We ran r2SCAN on CsGeBrCl2 [Cm, monoclinic] and found that its E_form is -1.5 eV atom⁻¹.
When W3MoTe8 [Pm] is calculated with MACE-MPA-0 (machine-learned potential) (remark: doubtful: it includes the strain energy of another functional's geometry), the E_form is -0.1 eV atom⁻¹.